Calculated properties

PBE gives magnesium incorporated on the gallium sublattice (Mg_Ga) (site 3 of 4) in Ag4Ga4S6TeSe (P1, triclinic) (doped with 12.5% magnesium) a lattice constant a of 6.844 Å, a lattice constant b of 6.951 Å, a lattice constant c of 8.302 Å, a mean distance from the doped site to its 4 nearest neighbours of 2.479 Å and a change in volume per atom of 0.587 %.
rev-vdW-DF2 predicts that SnGeSe4 (P2/m, monoclinic) has a density of states within about 0.4 eV of the Fermi level of 0.363 states/eV per atom.
PBE0@PBE predicts that a sheet of SnGeSeTe (Pmc21) (3 layers) (remark: doubtful) has an electron affinity of 3.18 eV.
PET-OMat-S (machine-learned potential) predicts that the (010) surface of Mn2Fe3 (Fmmm) (3.9 Å film) has a surface energy of 2.39 J/m2.